Calculated properties

Al4Sn in I4/m was studied in DFT (PBEsol), where its wavenumber of the lowest-lying optical phonon at the Brillouin zone centre (negative if imaginary) equals 112.5 cm-1.
Within hybrid DFT (HSE06), antiperovskite HgMn3N (remark: not the ground state) is found to have a wavenumber of the lowest-lying optical phonon at the Brillouin zone centre (negative if imaginary) of 114.5 cm-1.
silver aluminum sulfide in P-4m2 (under an applied pressure of 1.5 GPa) was studied in DFT (LDA), where its wavenumber of the lowest-lying optical phonon at the Brillouin zone centre (negative if imaginary) equals 65.49 cm-1, its ⟨ε∞⟩ equals 6.240, its long-wavelength index of refraction (isotropic average) equals 2.498 and its linear birefringence (e-ray index minus o-ray index) equals 0.133. When AgAlS2 (chalcopyrite, I-42d) at ambient pressure is measured, the refractive index is 2.3.
Within PET-OMAD-S (machine-learned potential), AlIrOsTi in F-43m is found to have a wavenumber of the lowest-lying optical phonon at the Brillouin zone centre (negative if imaginary) of 180.3 cm-1.